| crystal | case | method | remark | surface-normal component of the infrared intensity per cell [km/mol] |
|---|---|---|---|---|
| (101)-oriented alpha-cristobalite SiO2 with 4.9 Q3 Si-OH surface sites per nm² | band of the antisymmetric C-H stretch of CH2 bonded to C and Mo (one mode per cell) at the reacting site after the step O-MoCl4* + BEt3 → O-MoEtCl3* + BEt2Cl (earlier: MoCl5 binds at O-H and loses Cl as HCl), 1.6 nm² surface cell | r2SCAN+rVV10 | not checked against measurements; the product may have lower forms | 0.0 |
| 2×2 adatom structure of clean Si(111) | band of the bend of SiH bonded to four Si (2 modes per cell) at the reacting site after the step SiH4(g) → SiH3* + H* (at an adatom and the nearest rest atom (bare Si and bare Si)), 1.5 nm² surface cell | rev-vdW-DF2 | not checked against measurements; the product may have lower forms | 0.0 |